Computed values

[r²SCAN+U] YCoB₅O₁₀ [P2₁/c]: elastic constant (C11) = 227 GPa, elastic constant (C12) = 106 GPa, elastic constant (C13) = 136 GPa, elastic constant (C22) = 274 GPa, elastic constant (C23) = 120 GPa, elastic constant (C33) = 281 GPa